Simulation summary

According to hybrid DFT (HSE06), a C atom (bonded to 4 Si at 1.85 to 1.90 Å; 3.4 Å from the defect's centre; 0.7 Å into the 4H-SiC from the interface at the C face (000-1) of 4H-SiC) at interstitial H (charge -1; 1.7 Å into the amorphous SiO2 from the interface at the C face (000-1) of 4H-SiC) in a stack of SiO<sub>2</sub> on polar 4H-SiC surfaces (remark: one small model of the interface; atoms move off their sites) has a carbon partial atomic charge (IAO scheme, ground state) of -1.11 e.